DFT results

Calculations on $\mathrm{F_{O}}$ in ferroelectric orthorhombic HfO$_2$ (O site with Hf coordination number 3 and average bond distance 2.10 Å, supercell moment 1 μB for charge 0, 0 μB for charge -1, metastable atomic arrangement for charge 0) with DD-r2SCAN (remark: one charge is never the lowest (negative U); such values missed their lab check) yield an emission linewidth at 0 K for hole capture by the -1 charge state of 0.48 eV. With HSE, we obtain for $\mathrm{C_{i}}$ in β-Si$_3$N$_4$ (overall spin moment 1 μB when the defect charge is -1, 0 μB when it is -2, metastable arrangement when it is -1) (remark: such values missed their lab check) a luminescence band width at 0 K for capture of an electron by the defect with charge -1 of 0.44 eV and an emission linewidth at 0 K for hole capture by the -2 charge state of 0.61 eV. Calculations on the $\mathrm{Ti_{Si}}$–$\mathrm{V_{C}}$ center in 4H-SiC (hexagonal C site plus cubic (k) Si site, M(q = +2) = 0 μ_B, M(q = +1) = 1 μ_B) with DD-r2SCAN (remark: such values missed their lab check) yield a luminescence band width at 0 K for capture of an electron by the defect with charge +2 of 0.37 eV and an emission linewidth at 0 K for hole capture by the +1 charge state of 0.37 eV.